Computed values

Calculations on TaRuPt2 (space group No. 139) with r2SCAN yield a wavelength (dip in reflectance) of 440 nm and a reflectance (dip in reflectance) of 56 %.
With r2SCAN, we obtain for cubic Rb2KGaF6 an elastic constant (C11) of 93.3 GPa, an elastic constant (C12) of 18.5 GPa and an elastic constant (C44) of 11.8 GPa.
Calculations on OsSi4As4 (space group No. 1) with r2SCAN yield an energy of formation of -0.2 eV per atom.
With r2SCAN, we obtain for TaW14Mo (space group No. 65) a states at the Fermi level of 0.35 per eV per atom.
With HSE06, we obtain for Pb6Se5S (space group No. 12) a calculated least direct gap of 0.73 eV, a calculated band gap with spin-orbit coupling of 0.17 eV and a calculated least direct gap with spin-orbit coupling of 0.17 eV.
With r2SCAN+rVV10, we obtain for C12H11Cl2MnN5O (space group No. 9) an effective density of valence states at 300 K of 9.3e+20 per cm³, a distance to the next valence band of its spin of 0.00 eV and a distance to the valence top of the other spin of 1.33 eV.
With HSE06, we obtain for CsGdTeSe (space group No. 186) a calculated least direct gap of 2.07 eV and a calculated band gap with spin-orbit coupling of 1.85 eV.
Calculations on LiH2F3 (space group No. 62) with r2SCAN+rVV10 yield an electrons per atom (filled shells, H 1s) of 0.3, a band centre from the valence band top (filled shells, H 1s) of -5.05 eV, an electrons per atom (filled shells, F 2p) of 5.7 and a band centre from the valence band top (filled shells, F 2p) of -1.51 eV.
With r2SCAN+rVV10 shifted to the HSE06 gap, we obtain for Rb2Pu2HfSe6 (space group No. 12) a refractive index at 589 nm (nearly perpendicular to the ab plane) of 2.18, a refractive index at 589 nm (at 4° from a) of 2.61 and a refractive index at 589 nm (along b) of 2.68.
With r2SCAN+rVV10 shifted to the HSE06 gap, we obtain for C5H2Cl3N (space group No. 14) an onset of direct absorption at 1 per μm of 4.50 eV, a calculated onset above band gap of 0.17 eV, an onset of direct absorption at 10 per μm of 4.53 eV, a direct absorption at 589 nm of 0.00 per μm and an efficiency of an ideal solar cell 0.5 μm thick by direct absorption of 0.0 %.
Calculations on Sc3Pd2Al (space group No. 123) with r2SCAN yield an electrons per atom (filled shells, Sc 3d) of 1.8, a band centre from the Fermi level (filled shells, Sc 3d) of -2.20 eV, an electrons per atom (filled shells, Pd 4d) of 9.3, a band centre from the Fermi level (filled shells, Pd 4d) of -3.70 eV, an electrons per atom (filled shells, Al 3p) of 2.5 and a band centre from the Fermi level (filled shells, Al 3p) of -2.48 eV.
With r2SCAN, we obtain for Zr5GaBi3 (space group P63/mcm) an elastic constant (C11) of 199 GPa, an elastic constant (C12) of 71.0 GPa, an elastic constant (C13) of 55.1 GPa, an elastic constant (C33) of 215 GPa and an elastic constant (C44) of 56.8 GPa.
Calculations on Ag(C2H6N2S)(CN) (space group No. 2) with r2SCAN+rVV10 yield an elastic constant (C44) of 12.3 GPa, an elastic constant (C55) of 3.0 GPa, an elastic constant (C66) of 7.4 GPa, an elastic constant (C14) of 0.2 GPa, an elastic constant (C15) of 4.0 GPa and an elastic constant (C16) of 4.8 GPa.
With r2SCAN+rVV10, we obtain for ZnAu2GeTe4 (space group I-42m) an energy of formation of -0.1 eV per atom.
Calculations on Pb2MnTeO6 (space group No. 225) with r2SCAN+U yield a sizes of spin moments (with spin-orbit coupling, Mn) of 4.16 μB.
Calculations on Li2TlScCl6 (space group No. 148) with r2SCAN+rVV10 yield a field gradient Vzz (Li) of 0.006 ×10²¹ V/m², a field gradient's asymmetry (Li) of 0.00, a quadrupole coupling size (Li) of 0.0060 MHz, a highest NQR line (Li) of 0.003 MHz, a field gradient Vzz (Tl) of -9.41 ×10²¹ V/m² and a field gradient's asymmetry (Tl) of 0.00.